Computed values

vacancy on the Si site near the interface of HfO<sub>2</sub>/SiO<sub>2</sub> on Si<sub>0.75</sub>Ge<sub>0.25</sub>(001) pseudomorphic to Si, 3.1 Å into the Si<sub>0.75</sub>Ge<sub>0.25</sub> from interface 1, its upper (001) face against SiO<sub>2</sub> by DFT-r2SCAN (remark: one site in one model; shallow levels aren't counted; the defect moves or rebonds away from this site) → equilibrium charge state with E<sub>F</sub> = E<sub>VBM</sub> of Si<sub>0.75</sub>Ge<sub>0.25</sub> 0.00 e, equilibrium charge state with E<sub>F</sub> at the conduction band edge of Si<sub>0.75</sub>Ge<sub>0.25</sub> -2 e
non-crystalline In–Ga–Zn oxide with [In]:[Ga]:[Zn] = 1:4:1, Zn atom (bonded to 4 O; 2.86 Å from the defect) at an O vacancy holding one H (charge +1; as H on metal; the missing O was bonded to 1 In, 2 Ga and 1 Zn; nearest metals Ga at 1.8 Å, In at 2.3 Å, Ga at 2.8 Å, Zn at 2.9 Å and Zn at 3.2 Å) by HSE06 on r2SCAN geometries (remark: such values missed their lab check; a learned potential made the glass) → nuclear quadrupole coupling constant C_Q of ⁶⁷Zn 24.3 MHz
monoclinic P21/c ZrO<sub>2</sub> (001) film sandwiched between short-circuited Pt(110) electrodes, 8-cation-layer film on the polar-phase lattice, 2-fold axis a parallel to the polar phase's long axis, fcc Pt coherently strained to the film, sharp interfaces, monodomain by HSE06 band edges on the r2SCAN+rVV10 line-up (remark: this method missed its lab check; the electrode is strained by up to 5.3%; an electrode reconstructed) → two-interface average electron barrier Φ<sub>e</sub> 2.12 eV, Φ<sub>Bp</sub> (mean of top and bottom interfaces) 3.17 eV
amorphous In-Zn oxide (In:Zn = 1:2), O atom (bonded to 1 In and 3 Zn; 3.40 Å from the defect) at interstitial H (charge -1; as a hydroxyl; nearest metals Zn at 2.4 Å, Zn at 2.5 Å, Zn at 2.5 Å, Zn at 2.5 Å and In at 3.1 Å) by DFT-r2SCAN (remark: such values missed their lab check; a learned potential made the glass; it may ionize in a larger cell; metals trap two of the electrons, and in HSE06 such forms are almost never as stable as charge +1; includes a lasting rearrangement of the glass) → ¹⁷O quadrupolar coupling constant C_Q 1.76 MHz, electric field gradient asymmetry parameter 0.83
oxidation of the Ge–Si bond in SiGe (modeled by the cluster Ge(OH)<sub>3</sub>-SiH<sub>3</sub>) by H<sub>2</sub>O<sub>2</sub> combined with HF in aqueous solution, multi-step oxidation pathway, 3 extra explicit waters, 1 mol L⁻¹ pre-associated etchant by r2SCAN-D4/SMD//B3LYP-D4 (remark: this method missed its lab check; in ωB97M-V/SMD it lies below a neighboring minimum, so is no barrier from that side) → G(TS3, 2 H transfers) − ΣG(isolated reactants) at 25 °C -2.8 kJ/mol
Ni(PF<sub>3</sub>)<sub>2</sub>_ad → Ni(PF<sub>3</sub>)_ad + PF<sub>3</sub>_ad on NiSi(010) (Ni/Si-term., b < a < c) by optB88-vdW//rev-vdW-DF2 (remark: this method puts whole depositions too far uphill) → reaction energy with each species adsorbed separately -0.54 eV
amorphous In-Ga-O with In:Ga = 1:2, O atom (bonded to 1 In and 2 Ga; 2.50 Å from the defect) at interstitial H (charge -1; as H on metal; nearest metals In at 1.8 Å, Ga at 2.3 Å, Ga at 2.5 Å, In at 3.0 Å and In at 3.1 Å) by DFT-r2SCAN (remark: such values missed their lab check; a learned potential made the glass; usually not the lowest form at this charge) → ¹⁷O quadrupolar coupling constant C_Q 6.91 MHz, electric field gradient asymmetry parameter 0.20
rutile TiO<sub>2</sub>, ruthenium dopant on a titanium site (Ru<sub>Ti</sub>), spin-polarized, total moment 3 μB at charge state +1 and 2 μB at charge state 0, not the lowest-energy structure but a metastable one at charge state +1 by DD-r2SCAN (remark: depends on the cell's size; from an extrapolated curve; such barriers missed their lab check, and real ones can be far lower) → E<sub>b</sub>,n (classical, CC diagram, q = +1 before capture) 0.27 eV
monoclinic ZrO2 (P21/c), Au on Zr's site, charge +2, spin 1/2, about C1 symmetry, nucleus: Zr with 7 O at 2.03 to 2.28 Å, 2.17 Å from the atom with the most spin by DFT-HSE06 (remark: the isotropic part is numerically unsure by about 3 MHz; the isotropic part lacks core polarization) → ⁹¹Zr Fermi contact term A<sub>iso</sub> 12.0 MHz
hydroxylated rutile SnO<sub>2</sub>(110) with 4.7 terminal and 4.7 bridging OH per nm², O atom (in CHO2; bonded to C; accepting an H bond from O) of the adsorbed product of the step OH* + HCOOH → O2CH* + H2O, θ = 0.78 nm⁻² by r2SCAN ΔSCF on r2SCAN+rVV10 geometries (remark: not checked against measurements; the product may have lower forms) → O 1s XPS chemical shift referenced to the O atom bonded to C in the free HCOOH molecule -1.58 eV, initial-state term of ΔE<sub>B</sub>(O 1s) relative to O attached to C in HCOOH gas 0.22 eV, final-state contribution to the O 1s core-level shift relative to O bonded to C in gas-phase HCOOH -1.80 eV
surface dissociation step SiH<sub>2</sub>I<sub>2</sub>* + * → SiH<sub>2</sub>I* + I* on Si/Ti-terminated Ti<sub>5</sub>Si<sub>3</sub>(0001) by rev-vdW-DF2 (remark: the program warned about an electronic state; it probably has a faster way to split) → stretched I-Si bond length in the TS geometry (bond breaking) 4.20 Å, TS imaginary mode frequency with a frozen slab (absolute value) 41 cm-1, net Bader charge of the adsorbate at the transition state -1.19 e, ZPE correction to the forward barrier -0.01 eV
AlHCl<sub>2</sub> adsorbed on Al/Cu-terminated η2-CuAl(001) (axes b < c < a) by r2SCAN+rVV10//rev-vdW-DF2 (remark: the same calculation in rev-vdW-DF2 missed its lab check on binding energies) → free energy of adsorption with harmonic vibrational contributions at 200 °C and 10 Pa -0.93 eV, free energy of adsorption with harmonic vibrational contributions at 300 °C and 10 Pa -0.67 eV, free energy of adsorption with harmonic vibrational contributions at 400 °C and 10 Pa -0.42 eV
gaseous CuCp(N2), name: (cyclopentadienyl)(dinitrogen)copper by G0W0@ωB97X-D3(BJ)//ωB97X-D3(BJ) (remark: not checked against measurements) → binding energy of occupied level 13 counted down from the HOMO, degenerate levels counted once 22.0 eV, binding energy of occupied level 14 counted down from the HOMO, degenerate levels counted once 26.5 eV, binding energy of occupied level 15 counted down from the HOMO, degenerate levels counted once 35.4 eV
aqueous conversion of [Ti(C3H2O4)2(OH)2]²⁻ (octahedral, singlet, ligand bound by 4 carboxyl O) to [TiO(C3H2O4)2]²⁻ (square pyramidal, singlet, ligand bound by 4 carboxyl O), balanced by liquid water; ligand, in any protonation state: malonate by ωB97M-V/SMD//B3LYP-D4 with no outer waters (remark: not checked against measurements) → standard Gibbs free energy change at 25 °C 1.9 kJ/mol
cyclo[C(CHCH<sub>3</sub>)CHCHCHCH]* → cyclo[C(CHCH<sub>2</sub>)CHCHCHCH]* + H* on Rh(100) by r2SCAN+rVV10//rev-vdW-DF2 (remark: the same calculation in rev-vdW-DF2 missed its lab check) → barrier height from the adsorbed reactant to the transition state 0.36 eV, transition-state energy referenced to the vapor-phase reactant -4.21 eV
the reaction SiH2Cl2* → SiH2Cl* + Cl* on Si-terminated CoSi2(111) precovered with 5.4 Co per nm², 1.12 nm² cell by rev-vdW-DF2 (remark: this method missed its lab check on clean surfaces' barriers; the barrier may be far too high, as the path may not begin at the reactant's lowest pose; the program warned about an electronic state; the clean surface was searched harder than the layer; it binds differently on the clean surface) → ΔE<sub>TS</sub> relative to the clean surface (gas-phase reference for both) -1.00 eV